DFT results

| Crystal | System | Method | Remark | Relative energy of the most stable bound configuration found, referenced to the separated reactants [eV] |
|---|---|---|---|---|
| (100) HfF4 | ligand transfer F* + Al(CH3)3 → CH3* + AlF(CH3)2, which hands CH3 to a top Hf atom (originally bonded to 6 F; already with 1 CH3 in place of as many F), cell area 1.52 nm² | RPBE//r2SCAN+rVV10 | not checked against measurements | 0.38 |